## CuF6Ni [R-3, rhombohedral]
r2SCAN results
remark: doubtful
average volume per atom: 11 Å³ per atom

## Mg2Au9 [C2/m]
PBEsol results
bulk modulus B0: 146 GPa

## cinnabar (HgS), point defect Se_Hg, 1/12 substitution
r²SCAN+rVV10 results
calculated widest band gap in the vicinity of the Fermi level: 1.277 eV
calculated energy separation between the highest filled and lowest empty states: 1.277 eV
experiment: undoped HgS (cinnabar (alpha), P3121): band gap = 2.1 eV (direct)

## Ge4NiPt5 [Amm2, orthorhombic], point defect V_Pt^0 (site 1 of 3), 30-atom simulation cell
r2SCAN results
density of states N(E) averaged over approximately EF ± 0.4 eV: 0.382 states/eV per atom